Computed values

hybrid DFT (HSE06) run on Lu3InS in Pm-3m, lattice parameters set to Sc3InS values finished: calculated E_gap = 0.0 eV
hybrid DFT (HSE06) run on Ag2GeO3 in Cc finished: calculated minimum direct energy gap = 2.013 eV
DFT (PBEsol) run on Sr2CuInO3S in P4/nmm (remark: without LO-TO splitting) finished: highest Γ-point phonon frequency = 649 1/cm
hybrid DFT (HSE06) run on ZnIn2SnP4 in I-42m finished: calculated E_gap = 1.5 eV
hybrid DFT (HSE06) run on LaCu2BiO2Se2 in P4mm, +1.5% biaxial strain parallel to (100), zero out-of-plane strain finished: average nearest-neighbour interatomic distance = 2.424 Å, shortest O nearest-neighbour distance = 2.304 Å, longest O–neighbour distance in the first coordination sphere = 2.413 Å
DFT (PBEsol) run on Be2CdZnSe4 in R3m finished: formation enthalpy = -0.6 eV/atom
DFT (PBEsol) run on ordered Ge0.5Si5.5C in R3m, -2.4% uniaxial deformation along [0001] finished: calculated E_gap = 0.0 eV
DFT (PBEsol) run on LiAgGa2Te4 in I-4, +3.6% uniaxial strain along [110], other dimensions held (remark: without LO-TO splitting) finished: highest Γ-point phonon frequency = 301 1/cm
DFT (r2SCAN) run on Ta2NbGe2 in P4/mbm finished: C33 = 288.1 GPa, C44 = 124.8 GPa, ν_VRH = 0.295, longitudinal sound velocity vl (polycrystalline) = 5.190 km/s, polycrystalline transverse sound velocity = 2.800 km/s, Debye temperature from elastic constants = 364.9 K
hybrid DFT (HSE06) run on magnesium selenide in R3m, -0.8% uniaxial deformation along [1-100] finished: calculated minimum direct energy gap = 3.681 eV; vs lab value: unstrained MgSe (zinc blende, F-43m): band gap = 4.05 eV (300 K)
DFT (PBEsol) run on YAu4CuGa2 in P4/mmm finished: bulk modulus = 117 GPa
r2SCAN+rVV10 run on w-boron nitride in P63mc finished: relative total energy (P63/mmc phase taken as zero) = 41.71 meV/atom